Al2Ga2PAs2Sb (P2) / DFT-PBE / mean distance from Ga to its 4 nearest neighbours 2.519 Å / mean distance from Al to its 4 nearest neighbours 2.510 Å
ordered In₀.₂₅Al₀.₅Ga₀.₂₅As₀.₅Sb₀.₅ (Pm, monoclinic) / DFT-PBEsol / mean distance from Ga to its 4 nearest neighbours 2.596 Å / mean distance from Al to its 4 nearest neighbours 2.559 Å
ordered Al₀.₁₂₅Ga₀.₈₇₅P₀.₈₇₅Sb₀.₁₂₅ (Cm, monoclinic) / DFT-PBE / mean distance from Ga to its 4 nearest neighbours 2.423 Å / mean distance from Al to its 4 nearest neighbours 2.435 Å
In5Al2GaTe8 (C2) / DFT-r2SCAN / mean distance from Ga to its 4 nearest neighbours 3.174 Å / mean distance from Al to its 4 nearest neighbours 2.654 Å
Sb₃AlGa₂P₂As₄ (Cm, monoclinic) / DFT-PBEsol / mean distance from Ga to its 4 nearest neighbours 2.455 Å / mean distance from Al to its 4 nearest neighbours 2.446 Å
ordered Al₀.₅Ga₁.₅BP₃ (Pm, monoclinic) / DFT-PBE / mean distance from Ga to its 4 nearest neighbours 2.337 Å / mean distance from Al to its 4 nearest neighbours 2.356 Å
ordered In₀.₂₅Al₀.₅Ga₀.₂₅P (Cm, monoclinic) / DFT-PBE / mean distance from Ga to its 4 nearest neighbours 2.412 Å / mean distance from Al to its 4 nearest neighbours 2.397 Å
InGaAl₄N₆ (Cm, monoclinic) / DFT-PBE / mean distance from Ga to its 4 nearest neighbours 2.000 Å / mean distance from In to its 4 nearest neighbours 2.124 Å
ordered Al₀.₂₅Ga₀.₇₅P₀.₂₅Sb₀.₇₅ (Pm, monoclinic) / DFT-PBEsol / mean distance from Ga to its 4 nearest neighbours 2.583 Å / mean distance from Al to its 4 nearest neighbours 2.588 Å
In4Al3GaS3Se5 (Pm) / PBE+D3(BJ) / mean distance from Ga to its 4 nearest neighbours 2.540 Å / mean distance from Al to its 4 nearest neighbours 2.453 Å
ordered In₀.₅Ga₀.₅AlO₃ (Cm, monoclinic) / DFT (LDA) / mean distance from Ga to its 4 nearest neighbours 1.889 Å / mean distance from In to its 4 nearest neighbours 2.013 Å
In₄Ga₂P₃As₃ (Cm, monoclinic) / DFT-r2SCAN / mean distance from Ga to its 4 nearest neighbours 2.466 Å